Calculations on CaZnSe2 (space group I-42d) with WC (remark: without LO-TO splitting) yield a highest phonon wavenumber at q = 0 (without LO–TO splitting) of 230 1/cm. With r²SCAN, we obtain for Co2Cr (space group No. 62) (remark: without LO-TO splitting) a highest phonon wavenumber at q = 0 (without LO–TO splitting) of 334 1/cm. With PET-OMat-S (machine-learned potential), we obtain for Sb3SeY4 (space group No. 25) (remark: without LO-TO splitting) a highest phonon wavenumber at q = 0 (without LO–TO splitting) of 198 1/cm. With r²SCAN, we obtain for a two-dimensional crystal of NbS2 (niobium disulfide) (in-plane uniaxial ε = +2%, ⊥ shortest lattice translation) (remark: without LO-TO splitting) a highest phonon wavenumber at q = 0 (without LO–TO splitting) of 399 1/cm.